According to DFT (PBEsol), a single Ru adatom at an A step (with a square microfacet), with Zn in every third site of its edge, of Ru(0001) (remark: the same calculation in r2SCAN+rVV10 missed its lab check on barriers; the adatom is metastable, as it's lower once it enters or rearranges the surface; the added element's arrangement is assumed) has a saddle-point energy for step descent by exchange relative to the terrace-diffusion saddle point of 0.007 eV.